Computed values

At the r²SCAN+rVV10 level, the antipolar Pbca phase of ZrO2 with Sr substituted on 3.12% of the cation sites and 1.56% of the O sites vacant for charge compensation (in-plane cell vectors of the polar phase's (111) plane scaled by +1% biaxial strain, own orientation of lowest energy, one special quasi-random Zr31SrO63 cell) shows a mean Bader charge on Sr atoms of 1.60 e, a mean Bader charge on Zr atoms of 2.69 e and a mean Bader charge on O atoms of -1.35 e.